{"compound": "clean palladium (111) surface", "system": "ordered monolayer of the amine C10H6F17N (R-NH2 → RNH2*, R = 1H,1H,2H,2H-perfluorodecyl)", "method": "r2SCAN+rVV10 on rev-vdW-DF2 geometries", "remark": "not checked against measurements; r2SCAN+rVV10's magnetism here may be an artefact; a small difference, which magnifies errors", "energy change per molecule added on taking the packing density from 2.54 to 3.05 per nm² (negative if energy is released) [eV]": -1.7, "energy change per molecule added on taking the packing density from 3.05 to 3.81 per nm² (negative if energy is released) [eV]": -1.8}
{"compound": "monoclinic HfO2", "space_group": "No. 14", "system": "nitrogen substituting for oxygen complexed with a missing oxygen atom, 4-fold Hf-coordinated O site (mean distance 2.20 Å) and 3-fold Hf-coordinated O site (mean distance 2.08 Å), total magnetic moment 0 μB for q = +1 and 1 μB for q = 0", "method": "HSE06", "remark": "such values missed their lab check", "Franck–Condon relaxation energy in charge state +1 after a vertical transition from charge state 0 [eV]": 1.20, "S (q = +1, from the q = 0 geometry)": 39, "1D effective phonon energy ħΩ, charge +1, +1/0 CCD [meV]": 25, "Franck–Condon relaxation energy in charge state 0 after a vertical transition from charge state +1 [eV]": 1.15, "S (q = 0, from the q = +1 geometry)": 38, "1D effective phonon energy ħΩ, charge 0, +1/0 CCD [meV]": 25}
{"compound": "lone Pb adatom on H/Si(111) with every first-layer Si atom bearing one H", "method": "HSE06+D3(BJ)//r2SCAN+rVV10", "remark": "the same calculation in r2SCAN+rVV10 missed its lab check on metal adatoms; it has partly or wholly broken a bond of the surface", "Ead, free-atom reference (negative for exothermic adsorption) [eV]": -1.476}
{"compound": "WC", "space_group": "P-6m2", "system": "WC-type structure, in uniaxial strain normal to (11-20), lateral lattice held", "method": "RPBE", "true stress at 18% elongation [GPa]": 65.2, "true stress at 21% elongation [GPa]": 68.4, "true stress at 24% elongation [GPa]": 70.3, "true stress at 27% elongation [GPa]": 70.9, "true stress at 30% elongation [GPa]": 70.4, "true stress at 33% elongation [GPa]": 69.2}
{"compound": "surface reaction (CH3)2NNH2(ads) + O(ads) → CH3N(CH2)NH2(ads) + OH(ads) on Mo(110) bearing 10.7 preadsorbed O per nm²", "system": "surface cell area 1.12 nm²", "method": "harmonic transition-state theory on rev-vdW-DF2", "remark": "this method missed its lab check on clean surfaces' barriers; the layer rearranges into a higher form than its reference, and a lower one may exist; the layer has a lower arrangement that the search missed; may be too fast, as any rise to the separated fragments isn't counted", "log10 of the forward rate constant in s⁻¹ at 200 °C, per site at unit coverages": -7.8, "log10 of the forward rate constant in s⁻¹ at 300 °C, per site at unit coverages": -4.2, "log10 of the forward rate constant in s⁻¹ at 400 °C, per site at unit coverages": -1.7}
{"compound": "HCO adsorbed on the Ru(0001) surface precovered with 4.9 × 10^14 C2H5/cm²", "system": "surface cell area 1.02 nm²", "method": "rev-vdW-DF2", "remark": "the layer has a lower arrangement that the search missed; the search may have missed a lower arrangement of the layer", "shortest C–Ru bond length between adsorbate and surface [Å]": 1.97, "shortest O–Ru bond length between adsorbate and surface [Å]": 2.17, "carbon–hydrogen bond length in the adsorbate [Å]": 1.12, "carbon–oxygen bond length in the adsorbate [Å]": 1.28}
{"compound": "Ru_5/β-Si3N4(10-10) with surface NH2 and NH densities of 4.5 and 4.5 nm⁻², respectively", "system": "before reaction with the surface", "method": "rev-vdW-DF2", "remark": "the same calculation in r2SCAN+rVV10 missed its lab check; may include a change of the surface itself; an atom lies within the surface; rests on an intact structure that is metastable against reacting with the surface; the flat form isn't level", "E_upright/heaped − E_flat [eV]": -1.62}
{"compound": "initially bare α-quartz SiO2(0001), closed by siloxane bridges, after replacing 3.5 O per nm² by S", "system": "reaction O(surface) + 1/2 S2(g) → S(surface) + 1/2 O2(g), 1.44 nm² cell", "method": "rev-vdW-DF2//r2SCAN+rVV10", "remark": "not checked against measurements", "ΔEr averaged over coverage from 0 to this value [eV]": 2.87}
{"compound": "bare AlN(10-10)", "system": "Cl atom (bonded to Cl, and to Al of the surface) of intact adsorbed Cl2, coverage 1.08 per nm²", "method": "r2SCAN on r2SCAN+rVV10 geometries", "remark": "at best metastable, as a reacted form is lower", "ground-state QTAIM charge of Cl [e]": -0.22}
{"compound": "cubic Y2O3", "space_group": "No. 206", "system": "zirconium substituting for yttrium complexed with an oxygen interstitial, most favourable atomic arrangement for each defect charge", "method": "r²SCAN", "remark": "not checked against measurements", "lowest principal value of the defect elastic dipole, q = -1, Fermi energy at the valence-band maximum (expansion positive) [eV]": -2.2, "intermediate principal value of the elastic dipole tensor (positive = expansive) for charge state -1, Fermi level at the VBM [eV]": 1.2, "P1 in the -1 charge state for EF = Ev (elastic dipole principal values ordered P1 ≥ P2 ≥ P3, positive for dilatation of the crystal) [eV]": 3.3}
{"compound": "zinc-blende GaAs", "space_group": "No. 216", "system": "tungsten in an interstitial position, M_tot = 2 μ_B at q = +2, M_tot = 1 μ_B at q = +1", "method": "r²SCAN", "remark": "such energies were too low in their lab check", "Eem^vert (e⁻ capture, initial q = +2) [eV]": 0.53, "vertical photoionization energy for electron emission from charge state +1 [eV]": 0.85, "vertical emission energy for radiative capture of a hole by the defect in charge state +1 [eV]": 0.11, "vertical optical transition energy for hole ionization at q = +2 [eV]": 0.43}
{"compound": "wurtzite ZnO(10-10) surface, hydroxylated to 3.0 terminal OH nm⁻² and 3.0 bridging OH nm⁻², with 3.0 H2O nm⁻²", "system": "reaction O-H* + AlMe3 → O-AlMe2* + CH4 (first ligand exchange), 1.34 nm² surface cell", "method": "RPBE//r2SCAN+rVV10", "remark": "r2SCAN+rVV10 missed its lab check on barriers", "activation barrier relative to the adsorbed state [eV]": 0.37, "transition-state energy relative to the separated reactants [eV]": 0.03, "reverse barrier from the adsorbed products [eV]": 2.21}